Calculated properties

1. Ru-on-Ru(0001) thermal ALD with a Ru(C6H6)(η⁴-1,3-C6H8) half-cycle followed by the H2 half-cycle, doses: 10 Pa for 2 s then 100 Pa for 10 s, with 5 s purges, chd: 1,3-cyclohexadiene: a mean-field microkinetic model on rev-vdW-DF2 (worse than guessing on published processes) (remark: this model missed its lab check; the model has no sink for the precursor's carbon, so any that stays limits growth; unlimited, CVD-like growth from an endless supply of gas, with solid C favoured) net growth per cycle (GPC) of Ru at 100 °C 6.9 atoms/nm²